## reaction Si(CF3)Cl2(g) → SiCl2(g) + CF3(g)
r2SCAN-D4//ωB97X-D3(BJ) results
remark: not checked against measurements
0 K bond dissociation energy: 1.81 eV

## amorphous oxide with a metal composition of In:Ga:Zn = 5:1:3, O atom (bonded to 1 In, 1 Ga and 2 Zn; 2.61 Å from the defect) at an O vacancy holding two H (charge 0; as two H on metals; the missing O was bonded to 3 In and 1 Ga; nearest metals Ga at 1.9 Å, In at 2.3 Å, In at 2.3 Å, In at 2.4 Å and In at 3.5 Å)
LAK on r2SCAN geometries results
remark: such values missed their lab check; a learned potential made the glass
¹⁷O quadrupole coupling constant (C_Q): 3.09 MHz

## gas-phase dissociation MgCl(NHMe) → MgCl + NHMe
PBE0-D3(BJ)//ωB97X-D3(BJ) results
remark: not checked against measurements
0 K bond dissociation energy: 2.90 eV

## Si3Ge (P-4m2) with As on 12.5% of the Ge sites (1.5×10²¹ cm⁻³), ordered alloy, periodic array of neutral dopants, at the undoped r2SCAN lattice, no spin-orbit coupling
r2SCAN meta-GGA results
remark: the same calculation in HSE06 missed its lab check
calculated change in the gap between the host-like VBM and CBM on doping: -0.099 eV

## amorphous HfO2 with 6.7 F/nm², etch step *HfF5 + *O + HF(g) + H2O(g) → *HfF5-F + *O-H + H2O(g) (HF splitting its H-F bond over HfF5 and O, with H2O as the proton's relay), at a site where one Hf atom starts bonded to F at 1.89, F at 2.06, F at 2.09, F at 2.15, F at 2.16, O at 1.96 Å, 1.19 nm² cell
RPBE//r2SCAN+rVV10 results
remark: not checked against measurements; a barrierless path may exist; a better way to the gas may need less; a higher saddle may lie on the way; a lower path may exist; one patch of a glass that a learned potential made; one site of one small amorphous model; the saddle may be that of another motion; the surface is metastable, as it has a lower form
overall energy barrier, desorption included (largest energy rise from any state to any later state): 0.81 eV

## H-terminated Si(110) (one H per surface Si atom), etch step Cl2(g) → Cl (on a further H) + Cl (on the site's own Si and its neighbour Si), with the surface's Si-Si (the named bond) and Si-H parted, which frees HCl (the first reaction of Cl2 near the Si-Si chain bond of (*Si)(*SiH)SiCl2; once the site has reacted with 1 HCl), periodic slab with a lateral area of 1.25 nm²
r2SCAN+rVV10 results
remark: so low a frequency is only rough
lower bound for the imaginary wavenumber at the transition state: 141 1/cm

## gas-phase reaction Pt(CO)3(PH3) → Pt(CO)3 + PH3
a collision-limit estimate on ωB97M(2)//PBE0-D3(BJ) results
remark: not checked against measurements
upper-limit estimate of log10(k∞ / s⁻¹) at T = 200 °C: 9.9
upper-limit estimate of log10(k∞ / s⁻¹) at T = 300 °C: 11.2
upper-limit estimate of log10(k∞ / s⁻¹) at T = 400 °C: 12.2

## adsorption structure of AlCl3 on bare, non-hydroxylated m-ZrO2(-111), molecular adsorbate, areal density 0.75 nm⁻²
rev-vdW-DF2//r2SCAN+rVV10 results
remark: not checked against measurements; counts from the monomer, though the vapour can be largely dimers; at best metastable, as a reacted form is lower in r2SCAN+rVV10
adsorption energy, defined as E(adsorbate/surface) − E(surface) − E(free adsorbate): -3.09 eV